Within r²SCAN+D4, ZnSb (R-3m, #166) is found to have a calculated E_gap of 0.00 eV. In the lab, ZnSb (Pbca) shows a band gap of 0.5 eV (298 K).
Cu3Re2O10 (P-1) was studied in r²SCAN+U+rVV10, where its magnetization M equals 0.07 μB per atom.
Within DFT-r2SCAN, TmMn2Si2C (P4/mmm, #123) (remark: 4f moments left out) is found to have a magnetization M of 0.00 μB per atom.
Within DFT-r2SCAN, MnFe2(101) surface (I4/mmm, #139) is found to have a work function of 3.94 eV.